Calculated properties

[ωB97X-D3(BJ)] gaseous V(O)Et3⁻, doublet, anion of: triethyloxovanadium: largest C-V-O angle = 117 degrees